Computed values

According to HSE06@PBE, ordered BiOCl₀.₅Br₀.₅ in P4mm has a calculated direct band gap of 3.662 eV. According to DFT-LDA, a lead sesquioxide(112̄0) slab in R3̄ (slab thickness = 11.5 Å) has a calculated direct band gap of 1.096 eV.